Computed values

Calculations on a vacancy of C next to a vacancy of Si in 4H-SiC in P63mc (4H polytype, charge 0, spin 1, on the hexagonal site of Si and the quasi-cubic site of C, about Cs symmetry, nucleus: C with 3 Si at 1.83 Å, with the most spin, mean of 3 alike) with HSE06 hybrid DFT (remark: the ground state is unsure) yield a ¹³C hyperfine tensor eigenvalue with the smallest absolute value of 45.2 MHz, an intermediate-magnitude principal value of the ¹³C hyperfine tensor of 45.8 MHz, a principal ¹³C hyperfine coupling constant of largest magnitude of 114 MHz and a part of the ¹³C hyperfine constant a_iso due to core-electron spin polarization of -26.0 MHz.